Relaxed structures from a DFT study of an ordered monolayer of the phosphonic acid C12H27O3P (R-PO(OH)2 → RPO3H* + ½ H2, R = dodecyl) on bare Ti(0001)

They can include metastable forms, forms that only their symmetry keeps from distorting, and reference structures, such as a clean host or a free molecule. Many lattices were held, and may come from another functional. Learned potentials proposed many of the starting structures, and made any amorphous part.

A slab (12 C, 26 H, 3 O, 1 P and 12 Ti atoms), relaxed in rev-vdW-DF2 with the first 6 atoms held:
54
Lattice="4.3914 2.5354 0 -4.3914 2.5354 0 0 0 48" pbc="T T F"
Ti -2.928 1.69 1
Ti 0 1.69 1
Ti 2.928 1.69 1
Ti -1.464 0.845 3.313
Ti 1.464 0.845 3.313
Ti 0 3.381 3.313
Ti 2.82 1.686 5.628
Ti -2.805 1.769 5.649
Ti 0.077 1.529 5.759
Ti -0.035 3.434 7.658
Ti 2.801 3.272 7.811
Ti -2.909 3.308 8.278
O -1.16 2.3 9.205
O 0.915 1.227 10.267
H 0.288 4.16 10.373
P -0.325 2.085 10.529
O 0.001 3.527 11.107
H 2.59 2.979 11.248
C -1.38 1.333 11.753
H -2.217 2.03 11.923
H 0.207 0.349 12.865
C -0.722 0.909 13.071
H 2.419 1.702 13.198
H -0.44 1.797 13.666
C 2.706 2.549 13.851
H 1.769 3.108 14.051
H -0.178 4.003 14.966
C 3.262 2.001 15.163
H -2.355 2.757 15.154
H 3.516 2.835 15.846
C -2.11 3.586 15.848
H 1.325 1.582 16.025
H -0.641 2.484 16.995
H 1.576 3.752 17.111
C -1.603 3.007 17.167
C -2.595 2.043 17.815
H -1.375 3.832 17.87
H -3.56 2.565 17.973
H -1.143 0.947 18.989
C -2.11 1.465 19.143
H 1.078 2.204 19.077
H -1.897 2.293 19.847
C 1.283 3.035 19.779
H 0.314 3.555 19.918
H 0.516 0.686 21.044
H 2.706 1.934 20.988
C 1.742 2.464 21.121
C 0.722 1.514 21.748
H 1.949 3.294 21.824
H -0.238 2.05 21.871
H -2.272 2.932 22.998
C 1.17 0.949 23.095
H 0.421 0.257 23.513
H 1.33 1.756 23.829

A slab (12 C, 26 H, 3 O, 1 P and 12 Ti atoms), relaxed in rev-vdW-DF2 with the first 6 atoms held:
54
Lattice="4.3914 2.5354 0 -4.3914 2.5354 0 0 0 48" pbc="T T F"
Ti -2.928 1.69 1
Ti 0 1.69 1
Ti 2.928 1.69 1
Ti -1.464 0.845 3.313
Ti 1.464 0.845 3.313
Ti 0 3.381 3.313
Ti -0.13 1.763 5.648
Ti 1.52 4.139 5.63
Ti 3.028 1.844 5.76
Ti -2.955 3.329 7.659
Ti 0.155 3.328 7.816
Ti -1.412 0.903 8.275
O -1.409 2.92 9.212
O 2.876 2.726 10.264
H 0.638 0.733 10.379
P -1.645 3.759 10.531
O 1.333 0.794 11.111
H 0.515 3.324 11.273
C -0.471 3.23 11.766
H -0.644 2.153 11.931
H 3.919 2.559 12.886
C -0.464 4.009 13.087
H 1.674 3.86 13.244
H -1.374 3.782 13.673
C 0.793 3.655 13.884
H 0.809 2.564 14.077
H -3.479 2.964 15.008
H -1.289 1.737 15.237
C 0.946 4.409 15.203
C -2.14 1.523 15.915
H 0.086 4.192 15.866
H 2.284 2.966 16.096
H -1.956 3.351 17.063
H 0.232 2.111 17.233
C -1.927 2.257 17.239
C -0.609 1.887 17.919
H -2.77 2.04 17.923
H -0.579 0.791 18.079
H -0.409 3.694 19.096
H 1.779 2.453 19.233
C -0.38 2.598 19.252
C 0.941 2.215 19.918
H -1.219 2.371 19.939
H 0.972 1.116 20.057
H 1.142 3.998 21.133
H 3.333 2.764 21.222
C 1.177 2.898 21.265
C 2.506 2.51 21.911
H 0.348 2.65 21.955
H -1.85 3.946 22.03
H -1.677 1.743 23.173
C 2.738 3.179 23.265
H 3.712 2.899 23.696
H 1.956 2.892 23.987

A slab (12 C, 26 H, 3 O, 1 P and 12 Ti atoms), relaxed in rev-vdW-DF2 with the first 6 atoms held:
54
Lattice="4.3914 2.5354 0 -4.3914 2.5354 0 0 0 48" pbc="T T F"
Ti -2.928 1.69 1
Ti 0 1.69 1
Ti 2.928 1.69 1
Ti -1.464 0.845 3.313
Ti 1.464 0.845 3.313
Ti 0 3.381 3.313
Ti -0.108 1.684 5.647
Ti 3.045 1.774 5.662
Ti 1.522 4.087 5.701
Ti 1.496 0.874 7.675
Ti -0.042 3.259 7.831
Ti 2.763 3.456 8.277
O 0.944 4.502 9.234
O -1.023 0.692 10.289
H 1.797 1.651 10.397
P -4.05 2.587 10.556
O 1.422 1.062 11.128
H -0.364 3.036 11.283
C 0.209 3.839 11.785
H 1.226 3.449 11.954
H 2.977 2.23 12.897
C -0.482 4.212 13.103
H -1.414 2.28 13.217
H 0.164 4.879 13.703
C -0.816 2.936 13.879
H 0.12 2.381 14.087
H 1.89 1.202 14.973
C -1.579 3.16 15.181
H 1.856 3.758 15.158
C -1.946 1.843 15.863
H -0.979 3.785 15.871
H -1.02 1.266 16.062
H -3.653 2.58 16.97
H 0.722 2.594 17.102
C -2.726 2.005 17.165
C 1.307 3.206 17.816
H -2.138 2.617 17.875
H 2.237 2.633 18.006
H -0.408 3.909 18.934
H -0.382 1.387 19.068
C 0.529 3.349 19.123
C 0.199 2.009 19.776
H 1.111 3.97 19.831
H 1.141 1.454 19.957
H -1.526 2.658 20.915
C -0.567 2.133 21.093
H 2.97 2.682 21.062
C -0.842 0.784 21.756
H 0.003 2.773 21.792
H 0.12 0.261 21.913
H 1.832 3.932 22.957
C 2.811 3.44 23.087
H 2.63 2.453 23.542
H -1.003 1.506 23.808

A slab (12 C, 26 H, 3 O, 1 P and 12 Ti atoms), relaxed in rev-vdW-DF2 with the first 6 atoms held:
54
Lattice="4.3914 2.5354 0 -4.3914 2.5354 0 0 0 48" pbc="T T F"
Ti -2.928 1.69 1
Ti 0 1.69 1
Ti 2.928 1.69 1
Ti -1.464 0.845 3.313
Ti 1.464 0.845 3.313
Ti 0 3.381 3.313
Ti 2.818 1.675 5.647
Ti 0.065 1.56 5.704
Ti -2.822 1.783 5.663
Ti 0.026 3.41 7.674
Ti 2.878 3.258 7.815
Ti 1.291 0.917 8.272
O -0.528 1.958 9.226
O -2.5 3.202 10.285
H 0.32 4.177 10.403
P -1.133 2.569 10.552
O -0.055 3.582 11.127
H 2.557 3.018 11.288
C -1.256 1.286 11.783
H -0.239 0.895 11.948
H -2.871 2.215 12.906
C -1.933 1.668 13.106
H 1.521 2.276 13.267
H -1.283 2.345 13.69
C 2.141 2.937 13.904
H 3.08 2.379 14.095
H 0.487 3.756 15.031
C 1.416 3.183 15.224
H 0.461 1.245 15.269
C 1.068 1.881 15.944
H 2.035 3.822 15.884
H 1.999 1.31 16.132
H -0.612 2.643 17.077
C 0.32 2.073 17.263
H 3.773 2.659 17.264
H 0.926 2.702 17.944
C -0.021 0.753 17.952
H -3.478 2.722 18.137
H -1.711 1.487 19.088
C -0.776 0.921 19.27
H -1.715 4.042 19.254
C 3.279 2.128 19.945
H -0.178 1.545 19.961
H -0.177 4.095 20.117
H 1.592 2.84 21.101
C 2.534 2.281 21.271
H -2.777 2.861 21.253
C -2.174 3.482 21.942
H 3.133 2.905 21.962
H -1.23 2.927 22.098
H 0.535 1.642 23.146
C 1.487 1.099 23.275
H -3.136 2.657 23.728
H 2.095 1.668 23.997

A slab (12 C, 26 H, 3 O, 1 P and 12 Ti atoms), relaxed in rev-vdW-DF2 with the first 6 atoms held:
54
Lattice="4.3914 2.5354 0 -4.3914 2.5354 0 0 0 48" pbc="T T F"
Ti -2.928 1.69 1
Ti 0 1.69 1
Ti 2.928 1.69 1
Ti -1.464 0.845 3.313
Ti 1.464 0.845 3.313
Ti 0 3.381 3.313
Ti 0.004 1.616 5.613
Ti 2.884 1.831 5.673
Ti -2.758 1.762 5.751
Ti -0.025 3.36 7.678
Ti 1.453 1.018 7.867
Ti -1.367 0.946 8.084
O 0.091 4.827 9.256
O 2.126 3.686 10.338
H 1.805 2.708 10.422
O 1.821 1.133 10.469
P -3.324 2.358 10.477
H -0.647 2.692 11.757
H 3.658 2.708 11.939
C 0.202 4.669 12.042
C -0.092 3.248 12.53
H 0.855 2.703 12.7
H -3.568 2.668 12.783
H -1.836 3.865 13.642
H -1.802 1.343 13.725
C -0.897 3.309 13.832
C -1.229 1.953 14.448
H -0.292 1.393 14.637
H -0.341 3.916 14.574
H -2.948 2.644 15.568
H 1.441 2.658 15.679
C -2.015 2.075 15.753
C 2.03 3.267 16.392
H -1.435 2.684 16.474
H 2.963 2.696 16.573
H 0.328 3.976 17.525
H 0.316 1.456 17.654
C 1.26 3.405 17.705
H -2.54 1.481 18.413
C 0.916 2.067 18.357
H 1.849 1.495 18.53
H -0.772 2.786 19.506
C 0.162 2.215 19.678
H 3.603 2.805 19.658
C -0.174 0.883 20.346
H 0.764 2.832 20.374
H -3.631 2.844 20.504
H -1.838 1.607 21.519
C -0.903 1.037 21.681
H 2.543 1.606 21.693
C 3.168 2.236 22.347
H -0.288 1.654 22.361
H -0.302 4.207 22.564
H 2.628 2.373 23.297

A slab (12 Ti atoms), relaxed in rev-vdW-DF2 with the first 6 atoms held:
12
Lattice="4.3914 2.5354 0 -4.3914 2.5354 0 0 0 48" pbc="T T F"
Ti -2.928 1.69 1
Ti 0 1.69 1
Ti 2.928 1.69 1
Ti -1.464 0.845 3.313
Ti 1.464 0.845 3.313
Ti 0 3.381 3.313
Ti -0.057 1.685 5.687
Ti 2.952 1.743 5.682
Ti 1.499 4.179 5.687
Ti -2.925 3.381 7.771
Ti -0.002 3.381 7.822
Ti 2.928 3.377 7.905

A slab (24 C, 52 H, 6 O, 2 P and 28 Ti atoms), relaxed in rev-vdW-DF2 with the first 14 atoms held:
112
Lattice="-10.2465 2.5354 0 0 -5.0707 0 0 0 48" pbc="T T F"
Ti -5.855 -3.381 1
Ti -2.928 -3.381 1
Ti 0 -3.381 1
Ti -7.319 -0.845 1
Ti -4.391 -0.845 1
Ti -1.464 -0.845 1
Ti -8.783 1.69 1
Ti -1.464 -4.226 3.313
Ti -8.783 -1.69 3.313
Ti -5.855 -1.69 3.313
Ti -2.928 -1.69 3.313
Ti 0 -1.69 3.313
Ti -7.319 0.845 3.313
Ti -4.391 0.845 3.313
Ti -7.225 -0.874 5.646
Ti -4.502 -0.898 5.645
Ti -1.354 -0.741 5.644
Ti -2.869 -3.512 5.746
Ti -5.873 -3.281 5.715
Ti -0.116 -3.319 5.675
Ti -8.802 1.53 5.69
Ti -8.77 -1.687 7.709
Ti -2.951 -1.604 7.652
Ti -7.311 0.77 7.846
Ti -4.458 0.79 7.793
Ti -0.098 -1.716 7.919
Ti -5.875 -1.683 8.047
Ti -1.46 -4.27 8.198
H -8.764 -0.106 8.698
O -4.198 -2.651 9.208
O -10.018 -2.499 9.214
O -7.596 -2.747 9.309
O -2.19 -3.929 10.104
P -8.878 2.157 10.291
H -2.386 -0.928 10.434
P -3.296 -2.944 10.477
O -9.195 0.798 10.795
O -2.783 -1.575 11.086
H -4.74 0.52 11.311
H -8.222 -0.867 11.387
H -5.815 -2.117 11.559
H -0.45 -3.493 11.687
C -8.714 -1.801 11.684
C -4.293 -3.653 11.78
C -5.37 -2.732 12.365
H -8.053 -2.369 12.361
C -10.046 -1.5 12.387
H -3.591 -4.011 12.556
H -0.312 -4.978 12.657
H -6.189 -3.373 12.739
H -4.094 -1.158 13.149
H -6.519 -0.417 13.267
H -9.162 0.207 13.349
H -1.403 -2.04 13.416
C -4.897 -1.827 13.504
C -9.824 -0.634 13.629
C -6.054 -1.011 14.078
C -0.868 -2.594 14.212
H -4.445 -2.445 14.304
H -6.846 -1.701 14.425
H -9.287 -1.213 14.408
H -1.543 -3.415 14.529
H -4.899 0.633 14.89
H -7.362 1.244 14.95
H -10.144 1.668 15.069
H -2.378 -0.439 15.158
C -5.674 -0.082 15.227
C -0.606 -1.657 15.391
C -6.881 0.679 15.774
C -1.859 -0.996 15.964
H -5.204 -0.665 16.042
H -7.644 -0.048 16.112
H -0.085 -2.213 16.197
H -2.571 -1.774 16.3
H -5.803 -2.698 16.587
H -8.273 -2.15 16.643
H -0.83 -4.35 16.783
H -3.297 -3.858 16.912
C -6.555 -3.44 16.92
C -1.551 -0.048 17.123
C -7.786 -2.715 17.463
C -2.784 0.639 17.708
H -6.071 1.067 17.741
H -8.533 1.608 17.791
H -1.031 -0.61 17.924
H -3.511 -0.128 18.041
H -6.735 -1.013 18.291
H -9.205 -0.493 18.383
H -1.731 -2.736 18.542
C -7.473 -1.771 18.622
H -4.189 -2.216 18.688
C -2.457 -3.502 18.876
C -8.707 -1.07 19.187
H -6.975 -2.34 19.43
C -3.684 -2.814 19.473
H -9.443 -1.83 19.51
H -1.941 -4.079 19.668
H -4.419 -3.581 19.786
H -7.667 0.625 20.035
H -10.171 1.109 20.153
H -2.632 -1.143 20.352
C -8.395 -0.141 20.361
H -5.118 -0.63 20.509
C -3.36 -1.914 20.666
C -9.64 0.535 20.931
H -7.889 -0.721 21.156
H -0.102 -2.746 21.327
C -4.597 -1.244 21.262
H -2.85 -2.514 21.443
H -5.317 -1.997 21.626
H -9.39 1.23 21.749
H -4.339 -0.59 22.11

A slab (24 C, 52 H, 6 O, 2 P and 28 Ti atoms), relaxed in rev-vdW-DF2 with the first 14 atoms held:
112
Lattice="-10.2465 2.5354 0 0 -5.0707 0 0 0 48" pbc="T T F"
Ti -5.855 -3.381 1
Ti -2.928 -3.381 1
Ti 0 -3.381 1
Ti -7.319 -0.845 1
Ti -4.391 -0.845 1
Ti -1.464 -0.845 1
Ti -8.783 1.69 1
Ti -1.464 -4.226 3.313
Ti -8.783 -1.69 3.313
Ti -5.855 -1.69 3.313
Ti -2.928 -1.69 3.313
Ti 0 -1.69 3.313
Ti -7.319 0.845 3.313
Ti -4.391 0.845 3.313
Ti -5.921 -3.481 5.735
Ti -2.888 -3.271 5.716
Ti -10.226 -0.989 5.682
Ti -4.309 -0.924 5.658
Ti -7.388 -0.752 5.662
Ti -1.577 -0.845 5.65
Ti -8.688 1.728 5.657
Ti -0.037 -1.672 7.705
Ti -5.826 -1.632 7.717
Ti -4.319 0.78 7.774
Ti -1.474 -4.283 7.863
Ti -8.718 -1.712 7.898
Ti -2.914 -1.675 8.051
Ti -7.377 0.862 8.093
H -0.02 -0.1 8.708
O -4.551 -2.704 9.185
O -8.992 0.06 9.198
O -1.177 -2.714 9.315
O -6.454 1.02 10.16
P -10.13 -0.344 10.284
P -5.421 -2.838 10.512
H -6.248 0.073 10.5
O -9.84 -1.708 10.788
O -6.093 -1.55 10.883
H -3.889 0.652 11.313
H -0.533 -0.843 11.415
H -2.963 -1.907 11.516
H -8.325 1.721 11.642
C -0.008 -1.768 11.682
C -4.376 -3.544 11.786
C -3.34 -2.554 12.333
C -8.904 1.092 12.333
H -0.624 -2.353 12.386
H -8.33 0.162 12.515
H -5.036 1.15 12.589
H -2.468 -3.138 12.672
H -4.715 -1.104 13.185
H -2.394 -0.107 13.19
H -9.817 -2.389 13.459
H -7.366 -1.953 13.455
C -3.832 -1.692 13.496
C -9.104 1.855 13.643
C -2.724 -0.776 14.009
C -7.814 -2.625 14.212
H -4.179 -2.35 14.316
H -1.835 -1.386 14.255
H -9.575 1.192 14.399
H -7.074 1.638 14.389
H -1.686 -3.415 14.876
H -3.996 0.661 15.025
C -3.095 0.053 15.236
H -8.854 -1.108 15.341
H -6.456 -0.412 15.299
C -8.053 -1.855 15.511
C -1.951 -4.114 15.693
H -1.046 -4.727 15.859
C -6.82 -1.135 16.056
H -3.382 -0.624 16.063
H -5.996 -1.86 16.205
H -8.444 -2.548 16.284
H -0.899 -1.68 16.575
H -3.177 -2.722 16.816
C -2.256 -3.321 16.962
H -5.639 1.179 17.14
H -7.965 0.273 17.232
C -1.109 -2.405 17.385
C -7.097 -0.402 17.369
H -0.184 -3.004 17.496
H -2.486 -4.025 17.785
C -5.912 0.41 17.889
H -5.025 -0.247 17.984
H -7.405 -1.138 18.139
H -0.06 -5.05 18.316
H -2.315 -1.067 18.585
C -1.381 -1.655 18.687
H -4.825 -2.322 18.997
C -0.24 -0.731 19.109
H -7.096 1.711 19.149
C -6.187 1.084 19.234
H -9.55 1.219 19.186
H -1.576 -2.386 19.494
C -5.027 -3.124 19.733
H -4.103 -3.734 19.772
H -6.422 0.309 19.99
H -9.394 -0.875 20.068
H -1.435 -4.508 20.366
C -0.494 -0.017 20.438
C -9.591 -1.632 20.846
H -3.924 -0.802 20.878
H -8.66 -2.206 20.99
C -5.276 -2.501 21.107
H -6.203 -1.9 21.071
H -0.665 -0.772 21.228
C -4.116 -1.627 21.584
H -3.185 -2.214 21.664
H -5.462 -3.306 21.842
H -9.805 -1.1 21.786
H -4.318 -1.184 22.572

A slab (24 C, 52 H, 6 O, 2 P and 28 Ti atoms), relaxed in rev-vdW-DF2 with the first 14 atoms held:
112
Lattice="-10.2465 2.5354 0 0 -5.0707 0 0 0 48" pbc="T T F"
Ti -5.855 -3.381 1
Ti -2.928 -3.381 1
Ti 0 -3.381 1
Ti -7.319 -0.845 1
Ti -4.391 -0.845 1
Ti -1.464 -0.845 1
Ti -8.783 1.69 1
Ti -1.464 -4.226 3.313
Ti -8.783 -1.69 3.313
Ti -5.855 -1.69 3.313
Ti -2.928 -1.69 3.313
Ti 0 -1.69 3.313
Ti -7.319 0.845 3.313
Ti -4.391 0.845 3.313
Ti -1.584 -0.843 5.649
Ti -5.922 -3.481 5.733
Ti -2.892 -3.272 5.713
Ti -10.229 -0.987 5.684
Ti -4.317 -0.924 5.653
Ti -7.394 -0.749 5.664
Ti -8.689 1.738 5.659
Ti -0.042 -1.667 7.702
Ti -5.83 -1.635 7.717
Ti -4.32 0.775 7.771
Ti -1.475 -4.279 7.862
Ti -8.72 -1.705 7.906
Ti -2.923 -1.677 8.048
Ti -7.379 0.866 8.089
H -0.029 -0.099 8.71
O -4.551 -2.715 9.188
O -8.994 0.08 9.194
O -1.176 -2.72 9.315
O -6.467 1.017 10.156
P -10.126 -0.336 10.28
P -5.426 -2.848 10.512
H -6.263 0.069 10.492
O -9.809 -1.696 10.78
O -6.089 -1.557 10.884
H -3.918 0.618 11.309
H -0.549 -0.833 11.378
H -2.935 -1.987 11.544
H -8.326 1.697 11.648
C -0.03 -1.754 11.671
C -4.398 -3.577 11.788
C -3.354 -2.611 12.357
H -0.665 -2.33 12.367
C -8.941 1.118 12.35
H -8.394 0.189 12.601
H -5.072 1.117 12.58
H -2.51 -3.215 12.733
H -4.701 -1.097 13.134
H -2.329 -0.216 13.22
H -9.85 -2.278 13.345
H -7.36 -1.955 13.397
C -3.86 -1.718 13.49
C -9.171 1.96 13.607
C -2.733 -0.846 14.037
C -7.885 -2.523 14.19
H -4.271 -2.348 14.302
H -1.891 -1.496 14.341
H -9.691 1.358 14.379
H -7.201 1.731 14.497
H -1.57 -3.554 14.889
H -3.957 0.698 14.947
H -8.876 -0.821 15.072
H -6.4 -0.363 15.148
C -3.113 0.036 15.223
C -8.155 -1.604 15.381
C -1.933 -4.197 15.715
C -6.908 -0.931 15.953
H -1.087 0.203 15.955
H -3.489 -0.596 16.051
H -8.661 -2.178 16.183
H -6.184 -1.702 16.281
H -0.737 -1.823 16.573
H -3.101 -2.668 16.709
H -7.956 0.767 16.782
C -2.245 -3.335 16.934
H -5.49 1.286 16.909
C -7.224 0.006 17.118
C -1.052 -2.498 17.394
H -0.187 -3.163 17.58
C -6 0.709 17.706
H -2.582 -3.983 17.766
H -7.733 -0.567 17.918
H -5.267 -0.049 18.045
H -10.114 2.413 18.313
H -7.068 -2.668 18.529
H -2.21 -1.021 18.472
H -4.615 -2.135 18.7
C -1.337 -1.679 18.651
C -6.342 -3.431 18.87
C -0.147 -0.837 19.112
H -9.514 1.042 19.25
C -5.121 -2.741 19.478
H -1.639 -2.362 19.468
H -6.861 1.06 19.658
H -4.385 -3.509 19.788
H -9.171 -1.043 20.092
H -1.296 -4.492 20.273
H -6.175 -1.075 20.366
C -0.412 -0.073 20.409
H -3.7 -0.555 20.554
C -5.453 -1.852 20.677
C -9.462 -1.774 20.864
H -8.586 -2.414 21.055
H -0.687 -0.794 21.201
C -4.217 -1.194 21.291
H -5.97 -2.458 21.446
H -3.492 -1.953 21.63
H -9.679 -1.218 21.79
H -4.477 -0.567 22.159

A slab (24 C, 52 H, 6 O, 2 P and 28 Ti atoms), relaxed in rev-vdW-DF2 with the first 14 atoms held:
112
Lattice="-10.2465 2.5354 0 0 -5.0707 0 0 0 48" pbc="T T F"
Ti -5.855 -3.381 1
Ti -2.928 -3.381 1
Ti 0 -3.381 1
Ti -7.319 -0.845 1
Ti -4.391 -0.845 1
Ti -1.464 -0.845 1
Ti -8.783 1.69 1
Ti -1.464 -4.226 3.313
Ti -8.783 -1.69 3.313
Ti -5.855 -1.69 3.313
Ti -2.928 -1.69 3.313
Ti 0 -1.69 3.313
Ti -7.319 0.845 3.313
Ti -4.391 0.845 3.313
Ti -7.229 -0.852 5.581
Ti -4.452 -0.821 5.611
Ti -8.785 1.542 5.575
Ti -2.933 -3.511 5.665
Ti -0.164 -3.245 5.674
Ti -1.323 -0.712 5.668
Ti -5.821 -3.361 5.908
Ti -8.841 -1.71 7.513
Ti -2.877 -1.718 7.605
Ti -7.54 0.839 7.887
Ti -5.871 -1.479 7.956
Ti -4.192 0.744 8.078
Ti -1.437 -4.367 8.247
Ti -10.237 0.919 8.185
O -6.13 -1.921 9.942
H -8.955 -2.285 10.136
O -10.125 0.534 10.134
O -4.526 1.101 10.069
O -1.279 -4.148 10.246
O -7.067 0.821 10.238
H -6.893 -0.151 10.386
P -5.791 -3.281 10.564
P -0.131 -3.333 10.857
O -9.045 -1.688 10.948
H -4.541 -1.24 11.933
C -5.747 -3.01 12.336
H -9.268 1.27 12.499
C -0.406 -2.92 12.592
H -6.729 -2.573 12.596
H -3.64 -2.588 12.62
H -1.325 -2.307 12.619
C -4.6 -2.046 12.689
H -5.657 1.1 12.872
H -8.554 -0.224 13.125
H -0.599 -3.849 13.159
C -9.463 0.407 13.161
H -3.541 0.312 13.621
C -4.761 -1.421 14.073
H -5.731 -0.885 14.119
H -8.415 -2.429 14.349
H -2.666 -1.002 14.407
C -3.628 -0.454 14.417
H -0.371 -1.05 14.644
C -9.674 0.907 14.591
H -4.822 -2.212 14.844
H -7.568 1.227 14.989
C -8.518 1.795 15.057
H -2.602 -3.097 15.345
H -9.8 0.052 15.284
C -3.808 0.225 15.773
H -4.776 0.767 15.788
H -1.713 -4.421 16.102
C -2.679 -3.878 16.125
H -7.47 -0.958 16.135
C -8.672 -2.723 16.474
H -9.635 -2.18 16.554
H -3.889 -0.546 16.563
H -6.567 -2.328 16.791
C -7.531 -1.786 16.87
H -1.657 -1.462 17.111
H -8.736 1.511 17.197
C -2.859 -3.225 17.494
H -3.828 -2.687 17.519
H -0.765 -2.802 17.839
C -1.734 -2.263 17.872
H -6.469 0.565 17.908
H -2.939 -4.015 18.266
C -7.666 -1.202 18.276
H -8.631 -0.662 18.356
H -5.56 -0.799 18.568
C -6.524 -0.257 18.649
H -0.719 0.13 18.923
H -7.721 -2.026 19.014
C -1.921 -1.643 19.255
H -2.888 -1.103 19.285
H -10.074 1.307 19.615
H -5.453 -2.97 19.695
C -0.796 -0.692 19.662
H -2.007 -2.45 20.007
C -6.654 0.333 20.053
H -7.615 0.879 20.134
H -4.544 0.728 20.335
C -5.506 1.271 20.427
H -9.998 -0.856 20.749
H -6.711 -0.489 20.793
C -0.977 -0.101 21.061
H -1.944 0.435 21.105
H -9.121 -2.222 21.471
C -10.089 -1.693 21.461
H -4.397 -1.451 21.499
C -5.626 -3.224 21.839
H -1.054 -0.925 21.796
H -6.585 -2.679 21.928
H -3.505 -2.83 22.175
C -4.469 -2.294 22.205
H 0 -3.801 22.464
H -5.681 1.016 22.566
H -4.587 -1.877 23.217

A slab (24 C, 52 H, 6 O, 2 P and 28 Ti atoms), relaxed in rev-vdW-DF2 with the first 14 atoms held:
112
Lattice="-10.2465 2.5354 0 0 -5.0707 0 0 0 48" pbc="T T F"
Ti -5.855 -3.381 1
Ti -2.928 -3.381 1
Ti 0 -3.381 1
Ti -7.319 -0.845 1
Ti -4.391 -0.845 1
Ti -1.464 -0.845 1
Ti -8.783 1.69 1
Ti -1.464 -4.226 3.313
Ti -8.783 -1.69 3.313
Ti -5.855 -1.69 3.313
Ti -2.928 -1.69 3.313
Ti 0 -1.69 3.313
Ti -7.319 0.845 3.313
Ti -4.391 0.845 3.313
Ti -0.022 -3.503 5.621
Ti -4.376 -0.978 5.645
Ti -1.612 -0.732 5.646
Ti -5.959 -3.359 5.705
Ti -7.247 -0.742 5.667
Ti -8.696 1.576 5.667
Ti -2.801 -3.243 5.781
Ti -8.716 -1.727 7.689
Ti -0.106 -1.659 7.669
Ti -4.397 0.796 7.711
Ti -5.906 -1.6 7.855
Ti -1.36 -4.184 7.984
Ti -2.835 -1.46 8.153
Ti -7.163 0.961 8.256
O -9.894 -0.595 9.17
O -5.331 -3.092 9.315
O -3.205 -1.939 10.127
O -7.956 0.74 10.184
H -3.419 0.272 10.266
H -8.202 -2.265 10.448
P -4.354 -2.864 10.54
P -9.088 -0.246 10.48
O -3.823 0.798 11.039
O -8.57 -1.61 11.113
H -0.678 -1.487 11.161
H -6.004 -1.507 11.553
C -10.218 0.402 11.719
H -1.258 -3.881 11.784
C -5.284 -2.245 11.952
H -6.559 1.078 12.003
H -9.639 1.06 12.391
C -0.711 -3.231 12.493
H -4.582 -1.685 12.595
C -5.988 -3.376 12.718
H -2.456 -2.065 13.027
H -10.219 -1.343 13.001
H -5.223 1.03 13.156
H -7.717 -2.251 13.382
C -1.692 -2.686 13.53
H -2.864 0.578 13.58
C -6.937 -2.901 13.819
H -8.06 0.324 13.76
H -1.162 -2.011 14.23
C -2.351 -3.829 14.302
C -7.586 0.975 14.521
H -6.392 -2.281 14.559
H -1.557 -4.448 14.769
H -4.139 -2.777 14.94
H -6.797 0.351 14.984
H -9.423 1.957 15.119
H -4.454 -0.18 15.337
C -3.339 -3.4 15.386
H -9.712 -0.524 15.471
C -8.623 1.342 15.579
H -2.83 -2.753 16.126
C -3.96 0.465 16.092
C -9.24 0.113 16.245
H -8.157 1.987 16.351
H -3.149 -0.156 16.524
H -8.433 -0.505 16.685
H -5.775 -3.635 16.773
H -0.836 -1.483 16.887
H -6.044 -1.058 17.059
H -1.089 -3.972 17.225
C -4.963 0.81 17.192
C -0.02 -2.092 17.326
C -5.561 -0.438 17.841
H -4.471 -3.639 17.963
C -0.611 -3.333 17.993
H -9.796 1.086 18.096
H -4.741 -1.064 18.248
H -10.036 -1.407 18.419
H -7.391 0.478 18.551
H -2.451 -2.411 18.663
H -7.657 -2.014 18.772
C -6.572 -0.15 18.95
H -2.662 0.16 19.01
C -1.624 -3.012 19.091
C -7.156 -1.422 19.564
H -6.089 0.453 19.742
C -2.195 -4.255 19.772
H -1.147 -2.365 19.853
H -6.331 -2.062 19.936
H -1.367 0.225 20.209
H -8.959 -0.513 20.338
H -4.049 -3.354 20.423
H -9.243 2.035 20.507
C -8.142 -1.163 20.703
H -4.252 -0.79 20.81
C -3.219 -3.939 20.862
C -8.724 -2.45 21.285
H -7.633 -0.591 21.5
C -3.772 -0.119 21.542
H -2.752 -3.279 21.617
H -7.93 -3.091 21.702
H -2.967 -0.691 22.033
H -9.448 -2.246 22.09
H -4.521 0.131 22.31

A slab (28 Ti atoms), relaxed in rev-vdW-DF2 with the first 14 atoms held:
28
Lattice="-10.2465 2.5354 0 0 -5.0707 0 0 0 48" pbc="T T F"
Ti -5.855 -3.381 1
Ti -2.928 -3.381 1
Ti 0 -3.381 1
Ti -7.319 -0.845 1
Ti -4.391 -0.845 1
Ti -1.464 -0.845 1
Ti -8.783 1.69 1
Ti -1.464 -4.226 3.313
Ti -8.783 -1.69 3.313
Ti -5.855 -1.69 3.313
Ti -2.928 -1.69 3.313
Ti 0 -1.69 3.313
Ti -7.319 0.845 3.313
Ti -4.391 0.845 3.313
Ti -5.885 -3.394 5.694
Ti -2.902 -3.375 5.693
Ti -0.02 -3.416 5.688
Ti -4.38 -0.888 5.688
Ti -7.31 -0.82 5.691
Ti -1.481 -0.829 5.691
Ti -8.753 1.661 5.687
Ti -8.772 -1.709 7.808
Ti -5.859 -1.707 7.832
Ti -0.001 -1.708 7.801
Ti -4.387 0.826 7.796
Ti -1.467 -4.245 7.869
Ti -2.916 -1.707 7.853
Ti -7.318 0.826 7.883
